Calculated properties

| formula | space group | method | result |
|---|---|---|---|
| Ni₆SiTe₂ | #107 | r2SCAN meta-GGA | theoretical band gap 0.00 eV |
| Be₃Au₄ | #139 | r2SCAN meta-GGA | mean interband ε2 from 800 to 2500 nm 28 |
| CuNi₂Mg₃ | #65 | r2SCAN meta-GGA | resistivity times mean free path along worst axis 12.8 ×10⁻¹⁶ Ω m² |
| InNiCa | #12 | r2SCAN meta-GGA | elastic constant (C44) 38.0 GPa; elastic constant (C55) 23.3 GPa; elastic constant (C66) 46.3 GPa; elastic constant (C15) 9.1 GPa; elastic constant (C25) 8.3 GPa; elastic constant (C35) -9.8 GPa |
| TaBa₂As₃ | #63 | r2SCAN+rVV10 | unscreened plasma energy of free electrons 2.03 eV; least unscreened plasma energy over polarisations 1.09 eV; lowest plasmon 11.47 eV; sunlight absorbed by an opaque piece 64 %; daylight through a 10 nm film 40 %; width of hyperbolic range 0.47 eV |
| ThBeAcN₃ | #11 | r2SCAN meta-GGA | mean Bader charge (Be) 1.69 e; mean Bader charge (Ac) 2.02 e; mean Bader charge (Th) 2.38 e; mean Bader charge (N) -2.03 e |
| ScPt | Pnma | r2SCAN meta-GGA | plasma frequency 3.71 eV; rms Fermi velocity 4.24 ×10⁵ m/s; resistivity times mean free path 16.1 ×10⁻¹⁶ Ω m²; lowest plasma frequency 2.96 eV; highest plasma frequency 4.15 eV; resistivity times mean free path along best axis 12.8 ×10⁻¹⁶ Ω m² |
| NiCo₃B₄ | #6 | r2SCAN meta-GGA | interband ε2 (3 eV) 9.2; interband ε2 (5 eV) 11 |
| Pd2Pt3B2 | C2/m | r2SCAN meta-GGA | quadrupole coupling size (B) 0.553 MHz; highest NQR line (B) 0.280 MHz |
| MgSc₃N | #6 | r2SCAN meta-GGA | net magnetic moment 0.00 μB/atom |
| In₄Mg₅ | #193 | r2SCAN meta-GGA | absorption of a small sphere in water (400 to 700 nm) 5.4 μm²/μm³; absorption of a small sphere in water (700 to 1350 nm) 1.2 μm²/μm³ |
| In₃Zn₃Mg₁₀ | #189 | r2SCAN meta-GGA | electrons per atom (filled shells, Zn 3d) 10; band centre from the Fermi level (filled shells, Zn 3d) -7.53 eV; electrons per atom (filled shells, In 5s) 1.7; band centre from the Fermi level (filled shells, In 5s) -5.93 eV; electrons per atom (filled shells, In 5p) 3.8; band centre from the Fermi level (filled shells, In 5p) -2.64 eV |
| TlBiSeS | R3m | r2SCAN+rVV10 | mean electron effective mass 0.17 m_e |
| HgI3 | C2 | r2SCAN+rVV10 | mean electron effective mass 0.54 m_e |
| ScMg5Ga6 | Immm | r2SCAN meta-GGA | nearest neighbours (Sc–Ga) 2.90 Å; nearest neighbours (Mg–Ga) 2.91 Å |
| Ir₃MnNp₂ | #166 | r2SCAN meta-GGA | mean Bader basin volume (Np) 18.8 Å³; mean Bader basin volume (Mn) 11.3 Å³; mean Bader basin volume (Ir) 19.6 Å³ |